Task: estimate the HSE06 ΔSCF on r2SCAN+rVV10 geometries result for a surface Hf atom (bonded to 6 O, and to F of the adsorbate; 1.2 Å below the adsorbate-free surface's top heavy atom) beside intact adsorbed BF3 on (001)-oriented monoclinic HfO2 after surface hydroxylation (7.6 × 10¹⁴ OH/cm² in bridging sites) (surface coverage 0.95 nm⁻²) (remark: its lab check passed, but had no case like this; its calibration, in a metal, may not carry over; less sure for a transition metal in a compound).
Answer: core-level Hf 4f7/2 binding energy (from the vacuum level of the adsorbate-free surface, calibrated to one measured line) 21.88 eV